PbTiO3 (space group P4mm), +3.6% biaxial strain in the (001) plane, other dimensions held by DFT-LDA => mean distance to the nearest neighbour 2.018 Å, shortest distance from O to its first shell of neighbours 1.770 Å, longest distance from O to its first shell of neighbours 2.021 Å
CoPt2Ni (space group Pmmm) by PET-OMat-S (machine-learned potential) => volume 13.4 Å³ per atom